DFT results

crystal	symmetry	system	functional	remark	result	experimental value
rock-salt TiN (001)	No. 225	slab thickness = 6.3 Å	BLYP	doubtful: it includes the strain energy of another functional's geometry	E_surf 0.78 J m-2	-
Al4N3P	P3m1	-	PBEsol	-	lowest zone-center optical phonon frequency (negative if imaginary) 98.40 cm^-1	-
cobalt nickel phosphide (Co5NiP3)	No. 38	-	LAK	-	calculated bandgap energy 0.00 eV	-
zinc-blende CdSe (110)	No. 216	slab thickness = 11.0 Å	r2SCAN	-	E_vac − E_CBM 4.37 eV	CdSe (P63mc): electron affinity 4.95 eV (approximate value)
intermetallic Ni2Cu3Ag	No. 38	-	MACE-MPA-0 (machine-learned potential)	-	incompressibility 138 GPa	-
aluminum phosphide (AlP)	-	atomically thin sheet	r2SCAN	-	VBM depth below vacuum 5.55 eV	-
zirconium niobium carbide (ZrNb3C4)	No. 166	neutral C self-interstitial (C(i)), 32-atom cell, chemical potentials of the pure elements	PET-OMat-S (machine-learned potential)	-	defect formation energy 4.29 eV	-
intermetallic Ru2FePb (110)	No. 225	slab thickness = 6.6 Å	r2SCAN	-	DOS near EF (about ±0.2 eV) 0.738 states/eV per atom; spin polarisation near the Fermi level -11.00 %; highest spin moment of any atom 3.358 μ_B	-
Hg5S4Te	No. 119	-	PET-MAD-S 1.6 (machine-learned potential)	-	incompressibility 50 GPa	-
In3SbBi2	No. 25	neutral In self-interstitial (In(i)), 24-atom cell, chemical potentials of the pure elements	PBEsol	-	defect formation energy 1.03 eV	-
VOCl	Pmmn	neutral V vacancy, under +1.5% of biaxial strain in the (001) plane, 24-atom cell	rVV10	-	net μ_spin per cell 11 μ_B; highest spin moment of any atom 1.241 μ_B	-
Al3InGaP3As2	No. 6	-	MACE-MPA-0 (machine-learned potential)	-	mean atomic volume 22.9 Å³ per atom	-
titanium niobium nitride (TiNbN2)	No. 141	(001) facet, slab thickness = 8.6 Å	PBEsol	-	work function Φ 2.96 eV	-
Ge3Si3N8	No. 146	neutral O at an interstitial site (O(i)), 28-atom cell, chemical potentials of the pure elements	SevenNet-0 (machine-learned potential)	-	defect formation energy 1.21 eV	-
intermetallic KNaInAl	No. 119	-	PET-MAD-S 1.6 (machine-learned potential)	-	mean atomic volume 26.1 Å³ per atom	-
niobium tungsten sulfide (NbWS4)	No. 187	neutral O at an interstitial site (O(i)), 24-atom cell, chemical potentials of the pure elements	LDA	doubtful: it includes the strain energy of another functional's geometry	defect formation energy -0.80 eV	-
Zn4S3Se	P3m1	(11-20) surface, 5.7 Å film	revPBE	-	VBM depth below vacuum 5.98 eV	-
yttrium lutetium tantalum oxide (YLuTa2O8)	No. 3	-	LDA	doubtful: it includes the strain energy of another functional's geometry	mixing energy relative to YTaO4 and LuTaO4 in the P2/c structure -0.521 meV/atom	-
Si2GeN4 (010)	No. 11	slab thickness = 4.4 Å	PBE	doubtful: it includes the strain energy of another functional's geometry	E_surf 2.54 J m-2	-
lithium silver niobium sulfide (Li2AgNbS4)	No. 111	-	PET-MAD-S 1.6+D3(BJ) (machine-learned potential)	-	Hill-averaged shear modulus GH 9.41 GPa; modulus of elasticity (Hill average) 23.76 GPa; Γ-point frequency of the computational cell's topmost phonon branch 469.6 cm^-1; Voigt-Reuss-Hill Poisson ratio ν_VRH 0.263; longitudinal wave speed cL in a polycrystal 3.319 km s⁻¹; speed of sound (shear waves, polycrystal) 1.882 km s⁻¹	-
intermetallic Al2Cu	No. 164	Ga incorporated on the Al sublattice (Ga(Al)), +2% equibiaxial strain in (0001) ∥ cubic {111}, replacing 1 in every 18	PET-OMAD-S (machine-learned potential)	-	substitution energy E_sub 0.08 eV	-
magnesium zinc selenide (MgZnSe2)	No. 186	(10-10) facet, slab thickness = 10.8 Å	PBE0@PBE	-	calculated bandgap energy 3.42 eV	-
anatase HfO2 (001)	-	slab thickness = 5.2 Å	PBE	doubtful: it includes the strain energy of another functional's geometry	E_surf 1.20 J m-2	-
lithium nickel vanadium oxide (LiNiVO4)	No. 63	-	PBE	-	highest spin moment of any atom 1.545 μ_B	-
zinc-blende SiSn (110)	-	hydrogen-terminated film, 6.4 Å thick	HSE06@PBE	-	calculated bandgap energy 2.03 eV	-
Pb5SSe4	No. 71	P incorporated on the Se sublattice (P(Se)) (site 1 of 2), dopant: P, 25%	PW91	-	calculated energy of the lowest unoccupied state relative to the highest occupied state 0.000 eV	-
scandium indium nitride (Sc3In2N5)	No. 166	neutral N monovacancy (V(N)) (site 3 of 3), simulation box of 30 atoms	PBEsol	-	calculated width of the largest electronic gap close to EF 0.535 eV; calculated energy of the lowest unoccupied state relative to the highest occupied state 0.000 eV	-
1T-PtSe2	-	at a (0001) biaxial strain of +1.6%	PBE+D3(BJ)	-	DOS near EF (about ±0.4 eV) 0.262 states/eV per atom	-
ScLuO3	-	(001) film, about 12 Å thick (on the ordered crystal's own axes), with S for the outermost O	PBE	-	mean nearest-neighbour distance 2.159 Å; thickness d from the bottommost to the topmost atom 11.85 Å; separation between a replacement atom and the closest atom in the rest of the thin film 2.452 Å	-
MgCdO2	P4/mmm	-	PBEsol	-	incompressibility 151 GPa	-
CdInGaSe4	I-4	-	PBEsol	-	electron band mass 0.11 mₑ	-
GeSi2C2	No. 160	In incorporated on the Si sublattice (In(Si)) (next to 3 C), dopant: In, 25%	PBEsol	-	DOS near EF (about ±0.4 eV) 0.131 states/eV per atom	-